{"compound": "silicon carbide (SiC)", "space_group": "F-43m", "system": "substitutional V on the Si site at the Si-core 30° Shockley partial, Burgers vector 1/6⟨112⟩, line along ⟨110⟩, glide plane (111), core structure: glide set, with its core atoms paired along the line, one defect per 12.3 Å of line", "method": "r²SCAN", "d_NN(V), bulk, q = +1 [Å]": 1.92, "Löwdin atomic charge on V in the bulk (q = +1) [e]": 1.18}